Simulation summary

rev-vdW-DF2 gives the reaction MoCl5* → MoCl4* + Cl* on Mo(110) precovered with 23.2 B per nm² (1.12 nm² cell) (remark: this method puts whole depositions too far uphill; an adsorbed state may be short-lived) a Δ_rE for separately adsorbed species of -3.39 eV.
r2SCAN-D4//ωB97X-D3(BJ) gives the gas-phase dissociative electron attachment e⁻ + MoCl4(OMe) → MoCl4 + OCH3⁻ (remark: not checked against measurements) a 0 K thermochemical limit for the reaction of 0.88 eV.
rev-vdW-DF2 gives the reaction 3 Ir(Me-amd)(CO)2(g) + 5/3 Si3H8(g) → Ir3Si5(s) + 3 CH3CHNCH3(g) + 3 HCN(g) + 6 CO(g) + 49/6 H2(g) (Me-amd: N,N'-dimethylacetamidinate) (remark: this method missed its lab check, putting depositions too far uphill) an electronic contribution to the reaction energy of 3.18 eV, a reaction Gibbs energy at 200 °C with all gaseous species at partial pressures of 1 bar of -7.31 eV, a reaction Gibbs energy at 300 °C with all gaseous species at partial pressures of 1 bar of -9.21 eV and a reaction Gibbs energy at 400 °C with all gaseous species at partial pressures of 1 bar of -11.10 eV.
rev-vdW-DF2 gives the surface reaction NH2_ads → NH_ads + H_ads on single-crystal Cu(111) (remark: not checked against measurements) a Δ_rE for separately adsorbed species of 0.41 eV.
a mean-field microkinetic model on RPBE//rev-vdW-DF2 (worse than guessing on published processes) predicts that thermal ALD of Ir on Ir(111) from Ir(EtCp)(chd), then (CH3)3CNH2 (doses: 10 Pa for 2 s then 100 Pa for 10 s, with 5 s purges, chd: 1,3-cyclohexadiene) (remark: this model missed its lab check; the model has no sink for the precursor's carbon, so any that stays limits growth; no growth of Ir; that may be false, as this functional puts deposition too far uphill) has a net Ir GPC at 100 °C of 0.00 atoms/nm² and a net Ir GPC at 200 °C of 0.00 atoms/nm².
r2SCAN meta-GGA predicts that interstitial O next to interstitial O in beta-Si3N4 (P63/m) (charge -2, C1 symmetry, local vibrational mode: the only one found about its light atoms, an asymmetric N-N-Si stretch) (remark: the defect has a further local mode, which wasn't calculated; may lie within the host's longitudinal optical band) has a KE(defect N)/KE(mode) of 0.54, a normalised kinetic energy distribution (KED) weight in the mode for a neighbouring N atom 1.45 Å away from the defect's N of 0.29, a fractional contribution to the mode kinetic energy from a Si neighbour 1.61 Å away from the O of the defect of 0.08 and an angle of the mode eigenvector to the crystallographic c axis at the defect's nitrogen atom of 88 deg.
PBEsol ΔSCF on r2SCAN+rVV10 geometries gives an O atom (in H3OSi; bonded to H and Si; accepting an H bond from O, donating an H bond to O) of the adsorbed product of the step O-SiH2I* + H2O → O-SiH2(OH)* + HI (earlier: SiH2I2 binds at O-H and loses I as HI) on α-cristobalite SiO2(101) with 4.9 single silanols per nm² (coverage 0.61 per nm²) (remark: its lab check passed, but had no case like this; the product may have lower forms) an E_B(O 1s) (adsorbate-free surface E_vac = 0, calibrated to one experimental line) of 538.40 eV and a binding energy offset of the oxygen 1s photoemission peak from the substrate's own peak of 0.46 eV.
r2SCAN-D4/SMD//B3LYP-D4 predicts that the aqueous cleavage of the B-N bond of B(NH2)(OH)-NHB(NH2)2 (a cluster model of boron nitride) by F⁻ (3 extra explicit H2O, [etchant] = 1 M, associative alternative to the lowest pathway found) (remark: this method missed its lab check) has a Gibbs free energy barrier at 25 °C (largest rise from the reactants or any preceding minimum) of 87.4 kJ mol⁻¹.
HSE06 ΔSCF on r2SCAN geometries gives the fluorine-hydrogen pair (F_{i}–H_{i}) in calcium fluoride (CaF2) (No. 225) (charge 0, atom: Ca with 9 F at 2.29 to 2.85 Å and 1 H at 2.43 Å, 2.4 Å from the defect) (remark: such values missed their lab check, which had only other elements) a binding-energy shift of the Ca 2p photoemission peak from its position in the defect-free material of 0.24 eV.
harmonic transition-state theory on optB88-vdW//rev-vdW-DF2 predicts that the reaction W((CH3)3CN)2* + O* → W(CH3C(CH2)(CH3)N)((CH3)3CN)* + OH* on W(110) (remark: the same calculation in rev-vdW-DF2 missed its lab check on barriers; a ligand is bound by another atom than usual) has a log10 of the reverse rate constant in s⁻¹ at 300 °C, per site at unit coverages of 5.5.
transition-state theory on rev-vdW-DF2//r2SCAN+rVV10 predicts that the reaction AsH2C(CH3)3(g) → AsHC(CH3)3* + H* (dissociative adsorption) at the two atoms of one dimer (bare Si and bare Si) on clean Si(001)-(2×1) (cell cross-section 2.36 nm² parallel to the surface) (remark: r2SCAN+rVV10 missed its lab check on barriers) has a log10 of the surface reaction rate constant in s⁻¹, starting from the adsorbed state, at 400 °C of 9.5, a log10 of the surface reaction rate constant in s⁻¹, starting from the adsorbed state, at 600 °C of 10.3, a log10 of the surface reaction rate constant in s⁻¹, starting from the adsorbed state, at 800 °C of 10.8 and a log10 of the surface reaction rate constant in s⁻¹, starting from the adsorbed state, at 1000 °C of 11.1.
LAK on r2SCAN geometries gives an O atom (bonded to 1 In and 3 Zn; 3.52 Å from the defect) at interstitial H (charge -1; as a hydroxyl; nearest metals Zn at 2.4 Å, In at 2.5 Å, Zn at 2.7 Å, Zn at 2.7 Å and In at 2.9 Å) in amorphous 2:1:2 indium-gallium-zinc oxide (remark: such values missed their lab check; a learned potential made the glass; metals trap two of the electrons, and in HSE06 such forms are almost never as stable as charge +1; includes a lasting rearrangement of the glass) an oxygen-17 quadrupolar coupling C_Q of 2.48 MHz.
HSE06 hybrid DFT predicts that a sodium-on-lead substitution (NaPb) in tetragonal TiPbO3 (No. 99) has a nearest-neighbour Na–O distance, charge state -1 of 2.42 Å and an off-center displacement of Na (charge state -1) of 0.14 Å.
B2GP-PLYP-D3(BJ)//ωB97X-D3(BJ) predicts that gaseous CrO2(OH) (name: hydroxodioxochromium) (remark: not checked against measurements; the double hybrid and the other functionals disagree; spin-contaminated) has an ionization energy without geometry relaxation of 7.26 eV, an adiabatic ionisation potential (AIP) of 7.15 eV, an electron affinity (vertical) of 3.21 eV and an EA_adiab of 3.88 eV.
r2SCAN+rVV10 predicts that one He atom in Si4O5N2 glass (at the migration bottleneck of one glass model, inside a ring with 6 Si, 1 N and 5 O members, centred 2.13 Å from the nearest atom before gas insertion, tightest contact 2.27 Å from guest He to host O) (remark: a learned potential made the glass) has a length of the jump through the saddle point of 5.4 Å, a maximum displacement of any glass atom between the initial and final states of the hop of 0.0 Å, an E_TS − E(shallower site) for that single hop at coarser settings of 0.37 eV and a barrier height of that single hop above the lower of its two minima, at coarser numerical settings of 0.38 eV.
r2SCAN+rVV10 gives a free-standing (111) film of 4 cation layers cut from polar orthorhombic (Pca21) ZrO2 (polar axis c, with 4 H2O taken up on each face and 1 × (H⁺ taken off on the positive face and H⁺ added on the negative face) per 46 Å² cell) (remark: not checked against measurements) a d_avg(OH–cation) for 2-fold coordination at the negative polar surface of 2.22 Å, a mean net charge from Bader analysis of OH with 2 cation neighbours on the polarisation's negative face of -0.71 e, a mean Bader charge of H2O bound to no cations (at the polarization's negative face) of -0.01 e, a mean bond length ⟨d⟩ between H2O and its 1 cation neighbour on the face with negative bound charge of 2.36 Å and a mean q_Bader of H2O bound to 1 cation (P− surface) of 0.00 e.